DFT results

Compound & Symmetry & System & Theory & Remark & Result \\
\hline
AlBa$_{2}$ & I4/mmm & Zn on the Al site (ZnAl), 1 in every 9 substituted & GGA-PBEsol & - & N(E) within ~0.4 eV of E$_{F}$ 0.879 states/eV per atom \\
CuPd$_{2}$Ta & P4/mmm & (110) face, d$_{slab}$ = 6.0 Å & HSE & doubtful & N(E) within ~0.2 eV of E$_{F}$ 0.381 states/eV per atom \\
Ba2F2BrI & P4mm & neutral Ba vacancy (site 1 of 2), 24-atom cell & GGA-PBEsol & - & net spin magnetic moment per cell 2 Bohr magnetons; largest single-site spin moment (m$_{max}$) 0.949 Bohr magnetons \\
rock-salt NbC & Fm$\bar{3}$m & Ag on the Nb site (AgNb), 1 in every 16 substituted & r²SCAN & - & a 4.495 Å; ⟨d⟩ from the doped site to its 6 NNs 2.331 Å; relative change in volume per atom 0.954 % \\
Fe7Ni2 & - & (0001) film, about 7 Å thick ({111} on the underlying cubic axes), with Mn for the outermost Fe & HISS & - & total magnetic moment per atom 2.87 μ_B/atom \\
Zn$_{5}$RhY$_{6}$ & Cmmm & - & GGA-PBEsol & - & elastic-constant Debye temperature T$_{D}$ 288.0 K \\
BiCaO$_{2}$Cl & P2$_{1}$/m & (001) face, d$_{slab}$ = 14.9 Å & HSE & - & average distance from each atom to its closest neighbor 2.265 Å; film thickness (nucleus to nucleus) 13.23 Å; shortest interatomic distance 2.057 Å \\
Cd2Hg2Mg3Zn3Se10 & Pm & - & r2SCAN50 & - & calculated band gap E$_{g}$ 3.70 eV \\
Sr6LiMgPd6 & C2/m & - & r2SCAN+SOC & doubtful: it includes the strain energy of another functional's geometry & E$_{form}$ -0.57 eV atom⁻¹ \\
V$_{3}$WSe$_{8}$ & - & neutral missing vanadium atom (Va$_{V}$) (site 3 of 3) in a sheet, 36-atom supercell & HSE12s & - & net spin magnetic moment per cell 9.522 Bohr magnetons; largest single-site spin moment (m$_{max}$) 1.644 Bohr magnetons \\
Hf4NbCN4 & R3m & neutral Hf vacancy (site 1 of 4), 30-atom cell & r²SCAN & - & average outward displacement of the defect's nearest neighbors 0.114 Å; maximum host-atom displacement 0.132 Å \\
CoRuMgGe & F$\bar{4}$3m & neutral Ge on the Ru site (GeRu), 32-atom supercell & HISS & - & N(E) within ~0.4 eV of E$_{F}$ 0.216 states/eV per atom \\
HfS$_{2}$ & C2/m & - & rVV10 & doubtful & m$_{e}$* 0.54 mₑ \\
WPt5Cu4 & P4/mmm & (110) surface, 7.8 Å film & HSE & - & N(E) within ~0.2 eV of E$_{F}$ 0.346 states/eV per atom \\
OsFe$_{2}$ZrB$_{2}$ & Cmmm & - & MS-B86bl & doubtful: the cell and its end members may not have kept one structure & formation energy referenced to the P6/mmm phases of ZrFe$_{3}$B$_{2}$ and ZrOs$_{3}$B$_{2}$ -26.46 meV/atom \\
Cd7SnS2Se6 & P1 & neutral S vacancy (next to 4 Cd and 2 Sn), 32-atom cell & r²SCAN & - & average outward displacement of the defect's nearest neighbors 0.061 Å; maximum host-atom displacement 0.314 Å \\
MnLi$_{2}$TeO$_{6}$ & C2 & - & HSE & - & calculated widest gap in the density of states around E$_{F}$ 3.888 eV; calculated energy separation between the highest filled and lowest empty states 3.888 eV; largest single-site spin moment (m$_{max}$) 2.735 Bohr magnetons \\
Rh$_{2}$Cr & - & film with its surfaces parallel to the (10$\bar{1}$0) planes, approx. thickness 12 Å, Pt instead of the outermost Rh & r²SCAN & - & calculated band gap E$_{g}$ 0.00 eV \\
Co$_{16}$NbTi & C2/m & - & r²SCAN & doubtful & volume 11.4 Å3/atom \\
Rb$_{2}$Cs$_{2}$OAt$_{2}$ & I4/mmm & (100) face, d$_{slab}$ = 5.7 Å & r2SCAN+D4 & - & specific surface energy 0.17 J/m^2 \\
ScZrIn & - & (100) film, about 8 Å thick & TASK & - & calculated band gap E$_{g}$ 0.00 eV \\
MoW$_{2}$Se$_{2}$Te$_{4}$ & P$\bar{6}$m2 & Nb on the Mo site (NbMo), 1 in every 4 substituted & HSE & doubtful & calculated widest gap in the density of states around E$_{F}$ 0.727 eV; net spin magnetic moment per cell 0.000 Bohr magnetons; largest single-site spin moment (m$_{max}$) 0.000 Bohr magnetons \\
SrPd2GeP & I4mm & Cd substituting for Pd, 1 in 10 & GGA-PBEsol & - & N(E) within ~0.4 eV of E$_{F}$ 0.416 states/eV per atom \\
A15 Nb3Si & Pm-3n & Li substituting for Nb, 1 in 24 & HSE & - & substitution energy E$_{sub}$ 0.83 eV \\
CaAg2Si2 & I4/mmm & - & r²SCAN & - & N(E) within ~0.4 eV of E$_{F}$ 0.278 states/eV per atom \\
Ba4SrAu2O8 & I4/mmm & - & SevenNet-l3i5+D3(BJ) (machine-learned potential) & - & isotropic shear modulus μ (Hill approximation) 31.25 GPa; Hill-averaged Young's modulus 82.74 GPa; elastic stiffness c11 111.2 GPa; elastic stiffness c12 89.47 GPa; elastic stiffness c13 36.58 GPa; elastic stiffness c33 156.8 GPa \\
YbNi & Pnma & (010) face, d$_{slab}$ = 11.7 Å & BEEF-vdW & doubtful: it includes the strain energy of another functional's geometry & specific surface energy 1.05 J/m^2 \\
FeCrCoO$_{4}$ & Imma & Pb on the Fe site (PbFe), 1 in every 4 substituted & r²SCAN & not the ground state & N(E) within ~0.4 eV of E$_{F}$ 0.219 states/eV per atom; near-E$_{F}$ spin polarization -32.29 %; net spin magnetic moment per cell 38.11 Bohr magnetons; largest single-site spin moment (m$_{max}$) 3.869 Bohr magnetons \\
HgMgSe$_{2}$ & Cm & (010) face, d$_{slab}$ = 4.3 Å & HSE03 & - & calculated direct band gap 2.606 eV \\
Cd$_{2}$MgSTe$_{2}$ & Imm2 & - & HSE & - & calculated band gap E$_{g}$ 1.84 eV \\
MgHf2S4 & C2/m & (001) surface, 11.0 Å film & r2SCAN+rVV10 & doubtful: it includes the strain energy of another functional's geometry & specific surface energy 1.92 J/m^2 \\
V$_{2}$TiHfSe$_{8}$ & C2/m & 2D sheet, 1 layer thick & r²SCAN & doubtful: it includes the strain energy of another functional's geometry & E$_{form}$ -1.08 eV atom⁻¹ \\